Calculated properties

Ti2MoTl in P4/mmm / r2SCAN (remark: the magnetic order is undecided) / largest atom-resolved magnetic moment: 0.18 Bohr magnetons / net magnetization: 0.00 T / magnitude of the spin polarisation P at the Fermi energy: 0.00 % / energy of the lowest non-ferromagnetic order relative to the ferromagnetic state: -2 meV per magnetic atom
Al2GeSe in I-42d / G₀W₀@HSE06 / minimum direct G0W0 band gap (HSE06 starting point): 2.42 eV / smallest vertical gap relative to the band gap Eg, both from HSE06-based G₀W₀: 0.19 eV
Bi2O2(SO4) in C2/c / r2SCAN / enthalpy of formation: -1.48 eV atom⁻¹
C36 TiCo2 / r2SCAN (remark: the magnetic order is undecided) / net spin moment: 0.67 Bohr magnetons per atom
BaNi2As4 in Fddd / PBEsol+DMFT at 600 K with a fixed double counting, paramagnetic / calculated paramagnetic-phase band gap from dynamical mean-field theory: 0.0 eV / m*/m_band (DMFT): 1.24 / γ per formula unit (DMFT): 9.2 mJ/(mol K²) / maximum DMFT instantaneous local moment √⟨m_z²⟩: 0.98 Bohr magnetons / DMFT long-time local moment along one axis in the paramagnetic state, maximum over sites: 0.09 Bohr magnetons
ZnW2O6 in Pmn21 / r2SCAN+U / calculated bandgap energy: 0.56 eV
(001) BaCaCoN2 surface in P4/nmm / r2SCAN / surface energy per unit area: 0.31 J/m^2
RbGa3 in I-4m2 / r2SCAN / net spin moment: 0.00 Bohr magnetons per atom
calcite-type zinc(II) carbonate / r2SCAN+rVV10 / enthalpy of formation: -1.62 eV atom⁻¹; vs experiment: formation enthalpy -812.78 kJ/mol (298.15 K)
YBiO3 in R3c / HSE06 / enthalpy of formation: -2.37 eV atom⁻¹
MgAl2 in I41/amd / r2SCAN / atomic volume: 17.8 Å^3/atom
ordered GaAl2O5 in Pnnm / HSE06 / calculated min. direct gap: 5.72 eV
V4SiTe4Se4 in F-43m / HSE06 / calculated bandgap energy: 0.00 eV
B6O in Cmcm / r2SCAN / density: 2.63 g/cm3 / decomposition energy (negative if stable): -41 meV/atom / E_coh: 6.47 eV atom⁻¹; vs experiment: B6O (R-3m): density 2.601 g/cm³
(001) Zn3MnS4 surface in I-42m / r2SCAN / surface energy per unit area: 0.75 J/m^2
GeSeS in P21/c, (100) surface / r2SCAN+rVV10 / IP: 6.27 eV
α-Ga4GeO8 in C2/m / r2SCAN / modulus of rigidity: 82 GPa / tensile modulus: 214 GPa
Magnéli phase V6O11 / r2SCAN+U / enthalpy of formation: -2.49 eV atom⁻¹; vs experiment: formation enthalpy -4096.8 kJ/mol, or -2.4977 eV/atom (298 K)
K4Ni3O6 in P1 / r2SCAN+U / modulus of rigidity: 18 GPa / tensile modulus: 48 GPa
ThNi2In2 in P4/nmm / r2SCAN / enthalpy of formation: -0.32 eV atom⁻¹
HfV2H4 in I41/a / r2SCAN / atomic volume: 8.1 Å^3/atom
BaCaVO(PO4)2 in P21/c / r2SCAN+U / density: 3.95 g/cm3 / decomposition energy (negative if stable): -8 meV/atom
GdFe4B in P6/mmm / r2SCAN / largest atom-resolved magnetic moment: 7.35 Bohr magnetons / net magnetization: 0.20 T / magnitude of the spin polarisation P at the Fermi energy: 19 % / energy of the lowest non-ferromagnetic order relative to the ferromagnetic state: -89 meV per magnetic atom
Fe6CoAl in P4/mmm / r2SCAN+DMFT at 600 K with a fixed double counting / magnetic-ion contribution to the states at the poorer edge of the DMFT gap (0 if there is no gap or a wide band sets it): 0.00 % / average long-lived magnetic moment of the Fe atoms from DMFT: 1.63 Bohr magnetons